SnCuScMg [No. 216], in the MgScPdSn lattice
functional: r2SCAN meta-GGA
orientationally averaged unscreened plasma frequency: 3.805 eV
orientation-averaged ρλ product: 21.45 10⁻¹⁶ Ω m²

PdHf [No. 51]
functional: r2SCAN meta-GGA
remark: doubtful
orientationally averaged unscreened plasma frequency: 4.785 eV
orientation-averaged ρλ product: 11.09 10⁻¹⁶ Ω m²

LaPd4Zn [F-43m]
functional: GGA-PBEsol
orientationally averaged unscreened plasma frequency: 3.986 eV
orientation-averaged ρλ product: 15.73 10⁻¹⁶ Ω m²
Poisson's ratio (Voigt–Reuss–Hill average): 0.401
polycrystalline longitudinal sound velocity: 4.195 km/s
polycrystalline shear wave velocity: 1.709 km/s
Debye temperature from elastic constants: 221.3 K

InLaC [No. 129], in the LaInO lattice
functional: GGA-PBEsol
orientationally averaged unscreened plasma frequency: 4.922 eV
ħω_p,ab: 5.826 eV
Drude plasma energy ħω_p along the c axis: 2.190 eV
orientation-averaged ρλ product: 10.74 10⁻¹⁶ Ω m²
ρλ figure of merit for basal-plane transport: 7.943 10⁻¹⁶ Ω m²
ρ × λ parallel to the c axis: 36.19 10⁻¹⁶ Ω m²

V₄NbTa [No. 216]
functional: r2SCAN meta-GGA
orientationally averaged unscreened plasma frequency: 3.131 eV
orientation-averaged ρλ product: 8.585 10⁻¹⁶ Ω m²

Al₃NiPtRh [No. 156]
functional: GGA-PBEsol
orientationally averaged unscreened plasma frequency: 6.231 eV
ħω_p,ab: 6.198 eV
Drude plasma energy ħω_p along the c axis: 6.297 eV
orientation-averaged ρλ product: 8.624 10⁻¹⁶ Ω m²
ρλ figure of merit for basal-plane transport: 8.758 10⁻¹⁶ Ω m²
ρ × λ parallel to the c axis: 8.368 10⁻¹⁶ Ω m²

Ca₃Sr₂Ba [No. 123]
functional: GGA-PBEsol
remark: doubtful
orientationally averaged unscreened plasma frequency: 1.739 eV
ħω_p,ab: 1.778 eV
ρλ figure of merit for basal-plane transport: 32.46 10⁻¹⁶ Ω m²

CuInSb [No. 216]
functional: r2SCAN meta-GGA
orientationally averaged unscreened plasma frequency: 7.370 eV
orientation-averaged ρλ product: 10.54 10⁻¹⁶ Ω m²